| compound | symmetry | system | functional | remark | result |
|---|---|---|---|---|---|
| Mn2IrAl(110) | No. 216 | film thickness 4.1 Å | PBEsol+SOC | doubtful: it includes the strain energy of another functional's geometry | surface energy γ 1.93 J/m^2 |
| cubic MgO2(110) | - | film thickness 6.8 Å | HSE06 | - | ionization energy 6.26 eV |